compound, space group, method, result
Y4AlSb, F-43m, r2SCAN, magnitude of e²qQ/h at the Sb site 182 MHz; highest NQR transition frequency for Sb 54.5 MHz
tetragonal CoRhVZn, P4mm, r2SCAN, magnitude of e²qQ/h at the Zn site 6.55 MHz; highest NQR transition frequency for Zn 1.93 MHz
V2AuN, R-3m, r2SCAN, magnitude of e²qQ/h at the N site 0.170 MHz; highest NQR transition frequency for N 0.127 MHz
Rb2PuI2Br4, C2/m, r²SCAN+U, magnitude of e²qQ/h at the I site 314 MHz; highest NQR transition frequency for I 94.1 MHz; bromine electric field gradient (Vzz) 9.44 ×10²¹ V/m²; quadrupole asymmetry parameter for bromine 0.17; magnitude of e²qQ/h at the Br site 70.5 MHz; highest NQR transition frequency for Br 35.4 MHz